{"formula": "NdAlSi2", "sg": "P-3m1", "case": "+1.6% biaxial strain in the (0001) plane", "xc": "DFT-PBEsol", "ε⊥ (normal to the (0001) plane) [%]": -1.257}